Simulation summary

HSE predicts that ordered Sc0.25In0.25Al0.5N in No. 10 has a calculated band gap of 3.08 eV.

HSE predicts that Al4NPAs2 in No. 111 has a calculated band gap of 0.60 eV.

vdW-DF predicts that Cu5Ag in No. 187 has a calculated band gap of 0.00 eV.

BLYP predicts that Zr2Nb2Pd in No. 139 has a calculated band gap of 0.00 eV.

r²SCAN gives NbCoSi in No. 216 a calculated band gap of 1.08 eV.

HSE12s gives BaMgZn2 in No. 225 a calculated band gap of 0.00 eV.

LAK predicts that ordered CoAl0.75Ga0.25Ge in No. 107 has a calculated band gap of 0.00 eV.

GGA-PBEsol gives Pd2Ni in No. 139 (+1% uniaxial strain parallel to [001]) a calculated band gap of 0.00 eV.

HSE12s+SOC gives Hf2TaCN2 in No. 107 (fixed Hf2ZrCN2 cell) a calculated band gap of 0.00 eV.

HISS gives ordered Pd5Zn0.5Cd0.5 in No. 12 a calculated band gap of 0.00 eV.

HSE predicts that ordered Cs0.5Rb1.5KAs in No. 156 (+2% [0001] uniaxial strain, lateral dimensions fixed) has a calculated band gap of 0.49 eV.

HSE predicts that YNiGe2 in Amm2 has a calculated band gap of 0.00 eV.

HSE gives TiVGe2Si2 in No. 5 (fixed TiNbGe2Si2 cell) a calculated band gap of 0.00 eV.

HSE predicts that Ba2ZrTaO6 in No. 225 has a calculated band gap of 0.00 eV.

HSE predicts that Al2PSb in R3m (+1.5% uniaxial strain along [0001]) has a calculated band gap of 0.95 eV.

r²SCAN predicts that Al2S3 (aluminum sulfide) in No. 109 has a calculated band gap of 3.69 eV. As measured, Al2S3 (P61) has a band gap of 4.1 eV.